[HSE06 hybrid DFT] an adatom of vanadium on free-standing monolayer 2H-MoS2 (remark: not checked against measurements): binding energy of the free neutral atom to the sheet (positive if bound) = 1.55 eV
[r²SCAN+rVV10] Mn_i (intralayer) in free-standing monolayer 2H-MoSe2 (remark: the same atoms are lower as another defect; not checked against measurements): binding energy of the free neutral atom to the sheet (positive if bound) = 0.42 eV